Task: estimate the r2SCAN ΔSCF on r2SCAN+rVV10 geometries result for a surface In atom (bonded to 5 O, and to O of the adsorbate; 1.2 Å below the adsorbate-free surface's top heavy atom) beside the adsorbed product of the step O-ZrCl3* + H2O → O-ZrCl2(OH)* + HCl (earlier: ZrCl4 binds at O-H and loses Cl as HCl) on amorphous InGaZnO4 with 6.9 OH per nm² (coverage 0.86 per nm²) (remark: its lab check passed, but had no case like this; one small patch, and a learned potential made the glass; the surface is metastable, as it has a lower form; its calibration, in a metal, may not carry over; the product may have lower forms).
Answer: In 3d5/2 core ionization energy (relative to the vacuum level of the surface with no adsorbate, calibrated using one experimental peak) 449.17 eV

Task: estimate the r2SCAN result for oxygen vacancy with incorporated fluorine near the interface between amorphous Al2O3 and the amorphous InGaZn4O7 beneath it (0.7 Å into the amorphous Al2O3 from interface 1) (remark: one site in one model; includes a wider rearrangement of the stack; a lower structure may be missing; not checked against measurements).
Answer: detachment energy of fluorine as a free atom when the Fermi level lies at the valence band edge of amorphous InGaZn4O7 3.91 eV, E_b(F) at E_F = midgap of a-InGaZn4O7 (vs. free F atom, E_b > 0 means bound) 4.57 eV and energy required to remove the F atom to a free atom, with the Fermi level at the CBM of amorphous InGaZn4O7 5.23 eV

Task: estimate the LDA result for Hf0.5Zr0.5O2:Ce (Pca2₁, Ce on 6.25% of cation sites) ((001) film at 0% biaxial strain, one quasi-random Hf15Zr15Ce2O64 cell, single domain, axis 1 the long one and 3 along the polarization as counted from fluorite) (remark: not checked against measurements).
Answer: stiffness tensor element c44 88 GPa, stiffness tensor element c55 91 GPa and stiffness tensor element c66 129 GPa

Task: estimate the ωB97M-V/SMD//B3LYP-D4 result for the intermediate formed during In–O scission of the In2O3 model cluster In(OH)F(H2O)-OIn(OH)2(H2O) by aqueous HCl (3 further explicit waters, etchant at 1 mol/L, its parts already together, a path on which the metal first binds the new group; at this point: with the bond whole and a new group other than water on the metal).
Answer: In-O WBO (bond to leaving group) 0.35, IAO partial charge of the central In 1.49 e, q_IAO(leaving O) -0.91 e and In-Cl WBO (newly formed bond) 0.65

Q: What does r2SCAN+rVV10 give for Gd,Nb-codoped polar orthorhombic HfO2 (Pca2₁) with 12.5% Gd and 12.5% Nb on the cation sites (stress-free, one quasi-random Hf24Gd4Nb4O64 cell, uniform polarization reversal with the polar and spacer layers swapping roles) (remark: this method missed its lab check; real films switch at far lower fields)?
A: The intrinsic coercive field for forward switching, from the steepest slope of the energy path is 9.2 MV/cm and the intrinsic coercive field from max. dE/dP along the path, backward switching is 13.1 MV/cm.

Task: estimate the HSE06 on r2SCAN geometries result for an O atom (bonded to 3 In and 1 Ga; 3.21 Å from the defect) at interstitial H (charge +1; as a hydroxyl; nearest metals In at 2.5 Å, In at 2.6 Å, In at 2.8 Å, In at 2.9 Å and In at 2.9 Å) in amorphous In-Ga-Zn oxide (In:Ga:Zn = 10:1:1) (remark: such values missed their lab check; a learned potential made the glass; the structure isn't a minimum in HSE06; includes a lasting rearrangement of the glass).
Answer: C_Q(¹⁷O) 1.58 MHz

Task: estimate the LC-ωPBE-D3(BJ)/SMD//B3LYP-D4 result for the splitting of the Si–O linkage of Si(NH2)2(OH)-OSiH3 (a molecular model of silicon oxynitride) by the HF2⁻ anion in aqueous media (3 further explicit waters, etchant at 1 mol/L, an alternative to the lowest path found, associative path) (remark: this method missed its lab check).
Answer: Gibbs free energy of activation ΔG‡ at 25 °C for the greatest climb from the reactants or any previously reached minimum 81.6 kJ mol⁻¹

Task: estimate the rev-vdW-DF2 result for an ordered monolayer of the carboxylic acid C13H10O2 (R-COOH → RCOO* + H*, R = biphenyl-4-yl, H* on a surface anion) on TiO2(101) (anatase, clean surface) (2.58 molecules per nm², 1 per cell) (remark: this kind of calculation missed its lab check; such changes were mostly too negative).
Answer: surface-dipole contribution to the work function change on coating (vacuum-level step, no band bending) -1.34 eV